r2SCAN meta-GGA gives Zn2Si2Bi3Sb (C2, monoclinic) a bulk modulus of 49 GPa.

rVV10 predicts that Pd2InF8 (C2/m, monoclinic) has a density of states within about 0.4 eV of the Fermi level of 0.262 states/eV per atom.

r²SCAN+D3(BJ) gives Al2S3 (C2/m, monoclinic) a volume of 22.3 Å³ per atom.

r2SCAN meta-GGA gives BaIn2Ga2 (I4/mmm, tetragonal) (+3.6% biaxial strain in the (110) plane, other dimensions held) a density of states within about 0.2 eV of the Fermi level of 0.264 states/eV per atom, an energy relative to the unstrained cell of 21.24 meV/atom and a mean in-plane stress, positive in tension of 3.288 GPa.

vdW-DF-cx predicts that SrYAuS3 (Cmcm, orthorhombic) (remark: doubtful) has a mean electron mass of 0.91 electron masses.

SevenNet-l3i5 (machine-learned potential) predicts that YNi2Ga4 (I4/mmm, tetragonal) has a lowest optical phonon at the zone centre (negative if imaginary) of 59.30 cm⁻¹.

PET-OMat-S (machine-learned potential) predicts that InGa2SbAs2 (Cm, monoclinic) has a lowest optical phonon at the zone centre (negative if imaginary) of 54.51 cm⁻¹, a mean lattice thermal conductivity at 300 K of 12.65 W/(m K) and a mean lattice thermal conductivity at 300 K with a single isotope of each element of 12.75 W/(m K).

r²SCAN+SOC predicts that TlRhF6 (R-3, rhombohedral) has a volume of 13.5 Å³ per atom.

AM05 predicts that ordered Mg0.75Hg0.25Te (R3m, rhombohedral) (remark: doubtful: it includes the strain energy of another functional's geometry) has an energy of formation of -0.65 eV per atom.

r²SCAN-L gives Ti2CuAl9 (P-3m1) a volume of 15.2 Å³ per atom.

rVV10+SOC gives HfMoSe2Te2 (P-6m2) a density of states within about 0.2 eV of the Fermi level of 0.430 states/eV per atom.

r2SCAN meta-GGA gives RuRhAu2 (I-4m2, tetragonal) a lowest optical phonon at the zone centre (negative if imaginary) of 125.5 cm⁻¹.

r2SCAN meta-GGA gives ZrGaCd2 (I4/mmm) (on the lattice of ZrGaTl2) a mean distance to the nearest neighbour of 2.953 Å and a mean distance from the Cd site to its 12 nearest neighbours of 3.161 Å.

r²SCAN+rVV10 gives Ni2Ge3O8 (C2/m, monoclinic) a largest spin moment on one atom of 1.673 μB.

SCAN predicts that BaHfSb2 (R-3m, rhombohedral) (remark: doubtful: it includes the strain energy of another functional's geometry) has an energy of formation of -0.80 eV per atom.

GFN1-xTB (tight binding) gives 3R-NbSe2 (+0.5% biaxial strain in the (0001) plane) (remark: doubtful: it relaxed to a cell whose proportions differ from the given one's by over 8%) a lowest optical phonon at the zone centre (negative if imaginary) of 91.34 cm⁻¹.

HSE06 hybrid DFT predicts that ordered Cs0.5Rb0.5In0.5Ga0.5O2 (I-4, tetragonal) has a theoretical band gap of 3.91 eV.

DFT (PBEsol) predicts that spinel CdIn2O4 (Fd-3m) (+1% uniaxial strain along [001], other dimensions held) has a lowest optical phonon at the zone centre (negative if imaginary) of 82.73 cm⁻¹.

r²SCAN-L predicts that CsRbCd2Bi2 (P4mm) (on the lattice of CsRbMg2Bi2) has a density of states within about 0.2 eV of the Fermi level of 0.088 states/eV per atom.

GAM gives TiPt2In (Fm-3m) a theoretical band gap of 0.00 eV.

DFT (PBEsol) predicts that VCr2Rh9 (P-3m1) has a volume of 13.1 Å³ per atom.

DFT (PBEsol) gives Ti2TaNbCu8 (C2/m) (remark: doubtful: it relaxed to a cell whose proportions differ from the given one's by over 8%) a bulk modulus of 175 GPa.

r2SCAN meta-GGA predicts that Na3SeO4F (P-43m, cubic) has a mean electron mass of 0.58 electron masses.

HSE06 hybrid DFT predicts that NaAgCl2 (P-4m2, tetragonal) has a theoretical band gap of 3.92 eV.

HSE06 hybrid DFT gives Tl3AsSe3 (R3m, rhombohedral) (at 1.5 GPa) a lattice constant a of 9.879 Å, a lattice constant c of 7.086 Å, a density of 7.694 g/cm³, a mean distance to the nearest neighbour of 2.712 Å, a shortest distance from Tl to its first shell of neighbours of 3.148 Å and a longest distance from Tl to its first shell of neighbours of 3.944 Å. Experimentally, Tl3AsSe3 (R3m) at ambient pressure has a = 9.87, c = 7.094 Å (single crystal) and a density of 7.83 g/cm³.

HSE06 hybrid DFT predicts that ordered Ba0.5Sr0.5AgGe3 (Amm2, orthorhombic) has a bulk modulus of 61 GPa.

r2SCAN meta-GGA predicts that CdO (R3m) has a lattice constant a of 3.633 Å, a lattice constant c of 26.00 Å, a density of 6.457 g/cm³ and a mean distance to the nearest neighbour of 2.203 Å. Experimentally, CdO (rock-salt, Fm-3m) has a density of 8.15 g/cm³.

HSE06 hybrid DFT gives HfO2 (P4_2/nmc, tetragonal) (+3% uniaxial strain along [001]) a lattice constant a of 3.547 Å, a lattice constant c of 5.306 Å, a density of 10.47 g/cm³, a mean distance to the nearest neighbour of 2.040 Å, a shortest distance from O to its first shell of neighbours of 2.040 Å and a longest distance from O to its first shell of neighbours of 2.040 Å. Measurements on unstrained HfO2 (phase not stated) find a density of 10.108 g/cm³ (X-ray diffraction).

r²SCAN+D3(BJ) predicts that Al4PAs3 (I-42m) has a theoretical smallest direct gap of 1.823 eV.

BEEF-vdW gives BaZn2N2 (P-3m1) a lowest optical phonon at the zone centre (negative if imaginary) of 91.32 cm⁻¹.

vdW-DF3-opt1 gives CaScAu2Ga2 (P-3m1, trigonal) (at 2 GPa) a volume of 19.1 Å³ per atom.

vdW-DF2 gives Rb2PdF6 (P-3m1) (remark: doubtful) a hole mass (harmonic mean over directions) of 6.872 m_e.